Calculated properties

According to r2SCAN molecular dynamics, the recoil ejection of SiF from the surface of H-passivated Si(100)-2×1 (one H on every dimer atom) after H-to-F exchange at an areal density of 3.4 nm⁻² (single 8.689 eV recoil event, entire SiF fragment knocked perpendicularly away from the surface, initially held by 3 Si–Si bonds with its Si atom 1.51 Å lower than the highest atom, lateral cell area 1.18 nm², 0 K) has a kinetic energy of SiF along the surface normal at t = 8.8 fs of 7.70 eV, a kinetic energy of SiF along the surface normal at t = 19.3 fs of 5.39 eV, a kinetic energy of SiF along the surface normal at t = 29.8 fs of 3.58 eV, a kinetic energy of SiF along the surface normal at t = 44.8 fs of 2.54 eV, a kinetic energy of SiF along the surface normal at t = 61.3 fs of 2.02 eV and a kinetic energy of SiF along the surface normal at t = 79.3 fs of 1.48 eV.